Relaxed structures from a DFT study of Ti on Mo's site in MoS2 (P63/mmc); 2H polytype, at the measured lattice

They can include metastable forms, forms that only their symmetry keeps from distorting, and reference structures, such as a clean host or a free molecule. Many lattices were held, and may come from another functional. Learned potentials proposed many of the starting structures, and made any amorphous part.

A supercell with the defect (39 Mo, 80 S and 1 Ti atoms), relaxed in r2SCAN:
120
Lattice="12.676 0 0 1.5845 -2.7444 -12.324 1.5845 13.7222 0" pbc="T T T"
S 3.184 -1.833 -10.778
S 6.345 -1.836 -10.796
S 9.487 -1.836 -10.798
S 12.654 -1.833 -10.779
S 4.74 0.919 -10.787
S 7.917 0.918 -10.793
S 11.097 0.918 -10.788
S 14.258 0.951 -10.775
S 3.168 3.696 -10.793
S 6.332 3.663 -10.794
S 9.502 3.659 -10.795
S 12.669 3.694 -10.794
S 4.751 6.421 -10.796
S 7.921 6.397 -10.799
S 11.08 6.409 -10.8
S 14.256 6.428 -10.798
S 6.35 9.138 -10.797
S 9.5 9.14 -10.803
S 12.654 9.141 -10.799
S 3.165 9.169 -10.792
Ti 1.583 -0.907 -9.243
Mo 4.775 -0.923 -9.242
Mo 7.917 -0.916 -9.244
Mo 11.061 -0.925 -9.245
Mo 6.327 1.832 -9.242
Mo 9.51 1.828 -9.243
Mo 3.167 1.874 -9.24
Mo 12.67 1.872 -9.242
Mo 4.755 4.596 -9.242
Mo 7.919 4.574 -9.243
Mo 11.079 4.59 -9.243
Mo 14.256 4.606 -9.242
Mo 3.165 7.343 -9.244
Mo 6.343 7.315 -9.244
Mo 9.501 7.318 -9.244
Mo 12.662 7.322 -9.244
Mo 4.776 10.052 -9.244
Mo 7.928 10.056 -9.244
Mo 11.075 10.056 -9.245
Mo 14.23 10.054 -9.246
S 1.58 0.949 -7.709
S 4.741 0.918 -7.697
S 7.917 0.917 -7.693
S 11.095 0.915 -7.699
S 3.168 3.697 -7.69
S 6.332 3.664 -7.69
S 9.502 3.658 -7.691
S 12.668 3.694 -7.691
S 4.75 6.423 -7.69
S 7.921 6.399 -7.688
S 11.079 6.411 -7.687
S 14.255 6.43 -7.689
S 6.349 9.139 -7.691
S 9.5 9.141 -7.686
S 12.654 9.143 -7.692
S 3.163 9.17 -7.698
S 4.767 11.888 -7.709
S 7.93 11.886 -7.691
S 11.071 11.885 -7.692
S 14.236 11.887 -7.711
S 1.585 -0.916 -4.637
S 4.753 -0.917 -4.637
S 7.923 -0.916 -4.636
S 11.093 -0.917 -4.637
S 3.168 1.828 -4.637
S 6.338 1.828 -4.636
S 9.509 1.828 -4.635
S 12.678 1.828 -4.637
S 1.585 4.571 -4.636
S 4.754 4.571 -4.635
S 7.924 4.571 -4.634
S 11.092 4.571 -4.635
S 3.17 7.317 -4.636
S 6.339 7.316 -4.636
S 9.508 7.315 -4.635
S 12.676 7.317 -4.635
S 4.754 10.062 -4.638
S 7.923 10.062 -4.636
S 11.093 10.062 -4.635
S 14.26 10.063 -4.636
Mo 1.584 0.913 -3.081
Mo 4.752 0.913 -3.082
Mo 7.923 0.913 -3.081
Mo 11.092 0.913 -3.082
Mo 3.168 3.656 -3.081
Mo 6.338 3.657 -3.081
Mo 9.508 3.656 -3.079
Mo 12.676 3.656 -3.081
Mo 1.585 6.401 -3.082
Mo 4.753 6.401 -3.082
Mo 7.922 6.401 -3.08
Mo 11.091 6.4 -3.08
Mo 3.169 9.147 -3.083
Mo 6.337 9.146 -3.083
Mo 9.507 9.146 -3.082
Mo 12.676 9.146 -3.081
Mo 4.753 11.891 -3.082
Mo 7.922 11.891 -3.081
Mo 11.092 11.892 -3.081
Mo 14.26 11.892 -3.081
S 3.168 1.827 -1.526
S 6.337 1.827 -1.527
S 9.508 1.826 -1.526
S 12.676 1.827 -1.526
S 1.584 4.571 -1.526
S 4.752 4.571 -1.526
S 7.923 4.571 -1.526
S 11.093 4.571 -1.525
S 3.169 7.316 -1.528
S 6.337 7.316 -1.528
S 9.507 7.316 -1.527
S 12.676 7.315 -1.527
S 1.585 10.062 -1.527
S 4.752 10.061 -1.528
S 7.921 10.06 -1.528
S 11.091 10.061 -1.528
S 3.169 12.807 -1.526
S 6.336 12.806 -1.527
S 9.507 12.806 -1.527
S 12.675 12.807 -1.526
